Computed values

Formula, Space group, Case, Functional, Remark, Result
Pd2Au2Sn, P3m1, -, MACE-MPA-0 (machine-learned potential), -, min. optical phonon freq. at Γ (imag. as negative) 51.87 cm⁻¹
ScRuIn5, "P4/mmm, #123", -, DFT (PBEsol), -, min. optical phonon freq. at Γ (imag. as negative) 76.81 cm⁻¹
CeFeGe2, "Cmcm, #63", -, PET-OMat-S (machine-learned potential), -, min. optical phonon freq. at Γ (imag. as negative) -33.19 cm⁻¹
ordered Ga0.2Al0.8As, "I-4m2, #119", -, DFT (PBEsol), -, min. optical phonon freq. at Γ (imag. as negative) 63.89 cm⁻¹
MnNiGa2, "P4/mmm, #123", -, MACE-MPA-0 (machine-learned potential), doubtful: it relaxed to a cell whose proportions differ from the given one's by over 8%, min. optical phonon freq. at Γ (imag. as negative) 117.4 cm⁻¹
NaBaTiBiO6, "F-43m, #216", -, MACE-MPA-0 (machine-learned potential), -, min. optical phonon freq. at Γ (imag. as negative) -87.32 cm⁻¹
Mg3Cd3Se4Te2, "P3m1, #156", -, PET-OMAD-S+D3(BJ) (machine-learned potential), -, min. optical phonon freq. at Γ (imag. as negative) 17.98 cm⁻¹
Mo3Nb7, "C2/m, #12", -, DFT (PBEsol), -, min. optical phonon freq. at Γ (imag. as negative) 124.6 cm⁻¹
Fe12NiPd3, "Pm-3m, #221", -, EAM (force field), -, min. optical phonon freq. at Γ (imag. as negative) 98.11 cm⁻¹
LuTaN2, P63/mmc, -, PET-OMAD-S (machine-learned potential), -, min. optical phonon freq. at Γ (imag. as negative) 86.71 cm⁻¹
Mo3Rh4Co, "Cmm2, #35", -, MACE-MPA-0 (machine-learned potential), -, min. optical phonon freq. at Γ (imag. as negative) 60.54 cm⁻¹
CoPt4Cu3, "P3m1, #156", -, EAM (force field), -, min. optical phonon freq. at Γ (imag. as negative) 29.65 cm⁻¹
C10H4Cl5NO2S, "P-1, #2", -3% axial strain in the [001] direction, HSE06+D3(BJ), -, min. optical phonon freq. at Γ (imag. as negative) 30.51 cm⁻¹
RbLiTiF6, "P312, #149", -, DFT (PBEsol), -, "min. optical phonon freq. at Γ (imag. as negative) 64.84 cm⁻¹; ⟨ε∞⟩ 2.142; n_avg (long-wavelength limit, mean over directions) 1.464; birefringence n∥ − n⊥ relative to the optic axis -0.021"
BaSrCdP2, Cmc21, -, SevenNet-l3i5 (machine-learned potential), -, min. optical phonon freq. at Γ (imag. as negative) 60.24 cm⁻¹
C8H8Br4, "P21/c, #14", under 0.5 GPa, rVV10, -, min. optical phonon freq. at Γ (imag. as negative) 31.32 cm⁻¹
NaFe2Sb2, "I4/mmm, #139", -, PET-OMat-S (machine-learned potential), -, min. optical phonon freq. at Γ (imag. as negative) 68.82 cm⁻¹
BaMg2Si2O7, "C2/c, #15", -1% axial strain in the [100] direction, r2SCAN meta-GGA, -, "min. optical phonon freq. at Γ (imag. as negative) 54.80 cm⁻¹; ⟨ε∞⟩ 2.751; n_avg (long-wavelength limit, mean over directions) 1.659"
MoW2Al6, "C222, #21", -, EAM (force field), -, min. optical phonon freq. at Γ (imag. as negative) -106.3 cm⁻¹
HfRh5, "Cmmm, #65", -, DFT (PBEsol), -, min. optical phonon freq. at Γ (imag. as negative) 124.9 cm⁻¹
C12H16ZnN2S8, "C2/m, #12", -, r2SCAN+D3(BJ), -, "min. optical phonon freq. at Γ (imag. as negative) -25.14 cm⁻¹; ⟨ε∞⟩ 3.592; n_avg (long-wavelength limit, mean over directions) 1.895"
Hf2SSe3, P3m1, -, PET-OMat-S+D3(BJ) (machine-learned potential), -, min. optical phonon freq. at Γ (imag. as negative) 25.86 cm⁻¹
MgZrS2, "P63/mmc, #194", -, DFT (PBEsol), -, min. optical phonon freq. at Γ (imag. as negative) 84.19 cm⁻¹
Fe8Co3Pt2Ni3, "Amm2, #38", -, PET-OMat-S (machine-learned potential), -, min. optical phonon freq. at Γ (imag. as negative) 70.88 cm⁻¹
ZrSiS, P4/nmm, -, r2SCAN meta-GGA, -, min. optical phonon freq. at Γ (imag. as negative) 130.8 cm⁻¹
VNi2Zn3, P4/mmm, -, DFT (PBEsol), -, min. optical phonon freq. at Γ (imag. as negative) 112.0 cm⁻¹
C8H9NSe, P-1, -, rVV10, -, min. optical phonon freq. at Γ (imag. as negative) 47.02 cm⁻¹
chalcopyrite MgSnSb2, -, -, DFT (PBEsol), -, min. optical phonon freq. at Γ (imag. as negative) 35.81 cm⁻¹
K2InBiI6, "R3, #146", -, PET-MAD-S 1.6 (machine-learned potential), -, min. optical phonon freq. at Γ (imag. as negative) 26.26 cm⁻¹
TaWB, "P4/mbm, #127", -, HISS, -, min. optical phonon freq. at Γ (imag. as negative) 107.7 cm⁻¹
MnRu5Si4, "P4/mmm, #123", -, DFT (PBEsol), not the ground state, min. optical phonon freq. at Γ (imag. as negative) 53.68 cm⁻¹
TiAs2O6F2, "P-3m1, #164", -, SevenNet-0+D3(BJ) (machine-learned potential), -, min. optical phonon freq. at Γ (imag. as negative) -104.0 cm⁻¹